DFT results

Compound & Symmetry & Case & Theory & Remark & Result \\
\hline
Al$_4$N$_2$PSb & R3m & - & vdW-DF-C09 & - & density of states within about 0.2 eV of the Fermi energy 0.186 states/eV per atom \\
Fe-Ni compound Fe$_3$Ni$_5$ & R-3m & -1.6% biaxial strain in the (0001) plane & MEAM (force field) & - & volume per atom 11 Å³/atom \\
calcium tin hafnium oxide Ca$_3$SnHf$_2$O$_9$ & P4/mmm & at 1.5 GPa & TPSS & - & electron effective mass 0.39 m_0 \\
Nb-W-Al compound NbW$_6$Al & P4/mmm & - & rSCAN & - & density of states within about 0.2 eV of the Fermi energy 0.713 states/eV per atom \\
NaRhAs & P213 & - & rev-vdW-DF2 & doubtful: it includes the strain energy of another functional's geometry & ΔE$_f$ -0.2 eV/atom \\
V-Rh-Pd compound V$_6$RhPd & Pm-3 & - & DFT (LDA) & - & computed E$_g$ 0.0 eV \\
rubidium zinc cobalt hydride RbZnCoH$_6$ & P312 & - & DFT (PBEsol) & - & ΔE$_f$ -0.2 eV/atom \\
Sr-Pt-Sn compound SrPtSn & P2$_1$3 & - & DFT (r2SCAN) & - & ΔE$_f$ -0.9 eV/atom \\
copper tin zinc oxide CuSn$_3$Zn$_2$O$_6$ & Cmm2 & - & r2SCAN+D3(BJ) & doubtful & computed E$_g$ 0.3 eV \\
Sn$_3$MoSe$_2$Te$_6$ & P3m1 & - & r2SCAN+rVV10 & - & density of states within about 0.4 eV of the Fermi energy 0.465 states/eV per atom \\
H$_8$NC$_3$Cl & P2$_1$/c & +1.2% uniaxial strain along [010] & r2SCAN+D3(BJ)-ATM & - & static k value 4 \\
Ge$_6$SnSe$_8$ & R-3 & - & rev-vdW-DF2 & - & computed minimum direct band gap 0.293 eV \\